DFT results

1. rearranged bare (0001) surface of β-Si3N4 after bromine replaces 4.0 nitrogen atoms per square nanometer in a ratio of 3 Br to one N, 1.50 nm^2 surface supercell: HSE06//r2SCAN+rVV10 (remark: a rebuilt layer, which a real surface needn't reach) change in vacuum level on surface modification, aligned to the potential in the slab interior 0.22 eV
2. AlN(0001), with NH2 on three in four of the top Al atoms and NH3 on the rest, after adsorbing 6.0 HCl per nm², 1.00 nm² cell: r2SCAN+rVV10 (remark: the polar slab has an unscreened field) change in vacuum level on surface modification, aligned to the potential in the slab interior 1.49 eV
3. initially bare 4H-SiC(11-20) after adsorption of 0.9 O per nm², 1.07 nm^2 surface supercell: r2SCAN+rVV10 (remark: a rebuilt layer, which a real surface needn't reach; this coverage is unstable against its neighbours, or a lower structure was missed; this method missed its lab check on level shifts) change in vacuum level on surface modification, aligned to the potential in the slab interior -0.06 eV
4. hexagonal La2O3(0001) + 7.5 HF/nm² (adsorbed on the bare surface), 1.20 nm^2 surface supercell: RPBE//r2SCAN+rVV10 (remark: a rebuilt layer, which a real surface needn't reach) change in vacuum level on surface modification, aligned to the potential in the slab interior -1.94 eV
5. reconstructed hydroxylated tetragonal SrTiO3(001) with SrO termination, μ2-OH bridging two Sr plus lattice OH, after adsorption of 0.8 HF/nm², 1.21 nm^2 surface supercell: RPBE//r2SCAN+rVV10 (remark: a rebuilt layer, which a real surface needn't reach) change in vacuum level on surface modification, aligned to the potential in the slab interior 0.08 eV
6. InP(110) (initially clean) + 8.2 HCl(ads) per nm², 1.47 nm^2 surface supercell: rev-vdW-DF2//r2SCAN+rVV10 (remark: a rebuilt layer, which a real surface needn't reach; r2SCAN+rVV10 missed its lab check on level shifts) change in vacuum level on surface modification, aligned to the potential in the slab interior 0.22 eV
7. initially bare rutile GeO2(110), after replacing 5.6 O per nm² by 2 Cl each, 1.07 nm² cell: RPBE//r2SCAN+rVV10 (remark: a rebuilt layer, which a real surface needn't reach; sensitive to the slab's thickness) change in vacuum level on surface modification, aligned to the potential in the slab interior -0.61 eV
8. initially bare rutile SnO2(110), after adsorbing 9.3 H per nm², 1.29 nm² cell: r2SCAN+rVV10 (remark: a rebuilt layer, which a real surface needn't reach; sensitive to the slab's thickness) change in vacuum level on surface modification, aligned to the potential in the slab interior -2.44 eV
9. initially unpassivated, dimerized silicon (100) in the buckled p(2×2) structure, after adsorbing 13.5 nitrogen atoms per nm², 1.18 nm^2 surface supercell: rev-vdW-DF2//r2SCAN+rVV10 (remark: a rebuilt layer, which a real surface needn't reach; r2SCAN+rVV10 missed its lab check on level shifts) change in vacuum level on surface modification, aligned to the potential in the slab interior -0.28 eV
10. initially bare α-quartz SiO2(0001), closed by siloxane bridges, after replacing 1.4 O per nm² by S, 1.44 nm² cell: HSE06//r2SCAN+rVV10 change in vacuum level on surface modification, aligned to the potential in the slab interior -0.06 eV
11. a rearranged form of fluorinated monoclinic HfO2(-111), with F, after adsorbing 4.6 HF per nm², 1.31 nm² cell: HSE06//r2SCAN+rVV10 (remark: a rebuilt layer, which a real surface needn't reach) change in vacuum level on surface modification, aligned to the potential in the slab interior -1.16 eV
12. S-substituted monoclinic WO3(001) (2.8 O/nm² replaced, initially bare surface), 1.08 nm^2 surface supercell: HSE06//r2SCAN+rVV10 change in vacuum level on surface modification, aligned to the potential in the slab interior -0.71 eV